Simulation summary

C_i near the SiO2/4H-SiC interface, polar (0001) and (000-1) faces, 2.1 Å into the amorphous SiO2 from interface 1, the Si face, (0001), of 4H-SiC against SiO2, bonded to 1 O at charge +2, bonded to 1 H + 1 O + 1 Si at charge -1
functional: DFT-r2SCAN
remark: one site in one model; its rebonding leaves an atom further out short of a bond; the defect moves or rebonds away from this site; its depth differs with its charge; the same calculation in HSE06 missed its lab check
thermodynamic transition level ε(+2/0) relative to the 4H-SiC valence band maximum: 0.59 eV